DFT results

Within DFT-PBEsol, the band of the bend of OH bonded to Si (mixed with the Si-O stretch of OH bonded to Si; one mode per cell) at the reacting site after the step O-MoCl4* + N2H4 → O-MoCl3(NHNH2)* + HCl (earlier: MoCl5 binds at O-H and loses Cl as HCl) on α-cristobalite SiO2(101) with 4.9 single silanols per nm² (1.6 nm² cell) (remark: not checked against measurements; the product may have lower forms) is found to have an IR intensity per cell with the field normal to the surface of 14 km/mol.